Computed values

Crystal	Space group	Method	Lowest optical phonon at the zone centre (negative if imaginary) [cm⁻¹]
CaSn2Se3	P-3m1	MACE-MPA-0 (machine-learned potential)	38.30